## surface-bound CH₃CH₂CH₂CH₃ on (210)-oriented TiSi (silicon termination, axial lengths b < c < a)
detailed balance with unit sticking on optB88-vdW//rev-vdW-DF2 results
remark: the same calculation in rev-vdW-DF2 missed its lab check on binding energies
log10 of the desorption rate constant in s⁻¹ (200 °C): 10.4
log10 of the desorption rate constant in s⁻¹ (300 °C): 11.3
log10 of the desorption rate constant in s⁻¹ (400 °C): 11.9

## Si (Fd3̄m, #227), Sc_Si at the (111) CTB, charge -1
r2SCAN (VASP) results
remark: not checked against measurements; a lower structure may be missing
segregation energy (on the site nearest the fault plane, negative if bound): -0.037 eV
segregation energy (on the lowest site near the fault, negative if bound): -0.137 eV

## H-covered Si0.75Ge0.25(001)-2×1, strained to the lattice of Si (−1.0%), reaction H* + H* → H2(g) (recombinative desorption) at neighbouring atoms of two dimers in one row (Si-H and Si-H), 2.36 nm² cell
RPBE//r2SCAN+rVV10 results
remark: r2SCAN+rVV10 missed its lab check on barriers; one random arrangement of the alloy
activation barrier: 2.14 eV
reverse barrier (from the adsorbed products): 0.00 eV
overall barrier (largest rise from any state to a later one, desorption included): 2.14 eV

## amorphous In-Ga-Zn oxide (In:Ga:Zn = 1:1:2), Zn atom (bonded to 4 O and 1 H; to 5 O without the defect; 1.62 Å from the defect) at an O vacancy holding one H (charge -1; as H on metal; the missing O was bonded to 1 Ga and 2 Zn; nearest metals Zn at 1.6 Å, Zn at 1.9 Å, Ga at 2.0 Å, Zn at 2.9 Å and Ga at 3.3 Å)
r²SCAN results
remark: not checked against measurements; a learned potential made the glass; it may ionize in a larger cell; metals trap two of the electrons, and in HSE06 such forms are almost never as stable as charge +1; without the cell's charged background, about 0.2 eV higher per unit of positive charge; with the core hole its sign may differ
initial-state Zn 1s binding-energy shift (relative to its element's mean in the defect-free film): -0.14 eV
initial-state Zn 1s binding-energy shift (relative to the same atom without the defect): 0.48 eV

## α-AlF3(11-20), ligand transfer F* + TiCl4 → Cl* + TiFCl3, which hands Cl to a top Al atom (originally bonded to 5 F), 1.39 nm² cell
RPBE//r2SCAN+rVV10 results
remark: r2SCAN+rVV10 missed its lab check on barriers; a higher saddle may lie on the way; a ligand has nearly transferred in the adsorbed state; a lower path may exist
activation barrier (from the adsorbed state): 0.75 eV

## gaseous GaEt2, name: diethylgallium
r2SCAN-D4//ωB97X-D3(BJ) results
remark: not checked against measurements
vertical ionization energy: 6.84 eV
adiabatic ionization energy: 5.85 eV
vertical electron affinity: 0.57 eV
adiabatic electron affinity: 0.96 eV
anion vertical detachment energy: 1.20 eV

## first intermediate in the aqueous cleavage of the Y-O bond of Y(OH)2(H2O)-OSi(OH)3 (a cluster model of a silicate of Y) by H2O2 (keeping its O-O bond), 3 further explicit waters, etchant at 1 mol/L, a path on which the metal first binds the new group; at this point: with the bond whole and a new group other than water on the metal
ωB97M-V/SMD//B3LYP-D4 results
Y-O Wiberg bond order (bond to the leaving group): 0.54
intrinsic atomic orbital charge on the central Y: 1.46 e
intrinsic atomic orbital charge on the leaving O: -1.01 e

## the gas-phase reaction Ta(NMe2)5 + NH3 → Ta(NH2)(NMe2)4 + HNMe2
ωB97M(2)//PBE0-D3(BJ) results
remark: not checked against measurements
reaction enthalpy at 298 K: -0.9 kJ/mol

## amorphous In-Ga-Zn oxide (In:Ga:Zn = 1:3:6), Ga atom (neighbours O at 1.83, 1.84 and 1.88 Å; nearest metal Zn at 2.92 Å; 1.84 Å from the defect) with the most spin in its sphere at an O vacancy (charge +1; the missing O was bonded to 1 In, 1 Ga and 2 Zn; nearest metals Ga at 1.8 Å, In at 2.0 Å, Zn at 2.1 Å, Zn at 2.1 Å and Zn at 3.5 Å)
LAK on r2SCAN geometries results
remark: a learned potential made the glass; this form is never the stable one in HSE06
net s spin on the atom (in its PAW sphere): 0.097 electrons
net p spin on the atom (in its PAW sphere): 0.094 electrons
net d spin on the atom (in its PAW sphere): 0.008 electrons

## CH₃N(ads) → CH₃(ads) + N(ads) on Si-terminated CoSi₂(111)
rev-vdW-DF2 results
remark: this method missed its lab check; the surface itself rearranges
activation barrier from the adsorbed reactant: 2.25 eV

## extra copper atom in a bond-switched, ordinary-density glassy SiO₂ model, charge +1, mean over cells
HSE06 on r2SCAN geometries results
remark: not checked against measurements; the glass is a bond-switching model
barrier to migrate 10 Å from its lowest site: 0.74 eV

## gas-phase dissociative electron attachment e⁻ + Ti(NMe2)2 → Ti(NMe2) + NMe2⁻
r2SCAN-D4//ωB97X-D3(BJ) results
remark: not checked against measurements; a ground state's spin is unsure
thermochemical threshold energy at 0 K: 3.08 eV